thermal ALD of W on W(110) from W((CH<sub>3</sub>)<sub>3</sub>CN)2(N(CH<sub>3</sub>)<sub>2</sub>)2, then O<sub>2</sub>, then NH<sub>3</sub>, doses: 10 Pa for 2 s then 100 Pa for 10 s then 100 Pa for 10 s, with 5 s purges by a mean-field microkinetic model on RPBE//rev-vdW-DF2 (worse than guessing on published processes) (remark: this model missed its lab check; the model has no sink for the precursor's carbon, so any that stays limits growth; saturation is unsure, as dense layers rebuild the surface; no growth of W, with solid WO3 favoured; that may be false, as this functional puts deposition too far uphill) -> net W gain per ALD cycle at a substrate temperature of 100 °C 0.00 atoms/nm², net W gain per ALD cycle at a substrate temperature of 200 °C 0.00 atoms/nm², net W gain per ALD cycle at a substrate temperature of 300 °C 0.00 atoms/nm²